Calculated properties

With r2SCAN+rVV10, we obtain for Hg2WO4 (mercury(I) tungstate) [C2/c, no. 15] (absolute temperature 300 K) a median speed of heat-carrying phonons along the lowest-κ direction of 0.80 km/s and a median relaxation time of heat-carrying phonons along the lowest-κ direction of 15 ps.